First-principles data

Within rev-vdW-DF2, Ir(acac)(CO)2(a) → Ir(acac)(CO)(a) + CO(a) over Ir(211) carrying a preadsorbed H layer of 5.5 per nm² (1.82 nm² cell, acac: acetylacetonate) is found to have a Ir-C distance in the transition state (breaking bond) of 2.23 Å, a magnitude of the transition state's imaginary frequency (rigid slab) of 75 cm-1, a net Bader charge on the adsorbate in the transition state of -0.18 e and a zero-point correction to the forward barrier of -0.01 eV.